{"compound": "bare W(110)", "system": "reaction HfCp(NMe2)3 → Hf(C5H5)(NMe2)2* + NMe2* (HfCp(NMe2)3 = (cyclopentadienyl)tris(dimethylamido)hafnium) at a full inhibitor layer of benzotriazole (bound by benzotriazole → C6H5N3*; 2.0 per nm²), 1.48 nm² cell", "method": "r2SCAN+rVV10", "remark": "an unconfirmed saddle", "Bader atomic charge of the W atom taking part in the reaction, at the transition state [e]": 0.54, "Bader atomic charge of the Hf atom taking part in the reaction, at the transition state [e]": 2.26, "Bader atomic charge of the N atom taking part in the reaction, at the transition state [e]": -1.16}